First-principles data

With HSE06, we obtain for a C–vacancy defect pair (C(B)–Vac(N)) in hexagonal boron nitride (at the measured lattice, charge +1, spin 1/2, about C2v symmetry, nucleus: B with 3 N at 1.44 to 1.50 Å, 2.45 Å from the atom with the most spin, mean of 2 alike) (remark: in a test radical the isotropic part was over 25% off the all-electron value) an isotropic ¹¹B hyperfine coupling constant of 6.66 MHz and a dipolar hyperfine coupling T of ¹¹B (A∥ = a_iso + 2T) of 1.75 MHz.